| Formula | Symmetry | Theory | Unscreened intraband plasma energy [eV] | Lowest principal unscreened plasma frequency [eV] | Energy of the lowest plasmon mode [eV] | −Re(ε)/Im(ε) at a wavelength of 633 nm | Total solar absorptance of an opaque surface [%] | Luminous transmittance of a 10 nm thick film [%] |
|---|---|---|---|---|---|---|---|---|
| Y2Ni2Al | Immm, No. 71 | r²SCAN | 3.91 | 2.73 | 13.96 | 0.16 | 39 | 27 |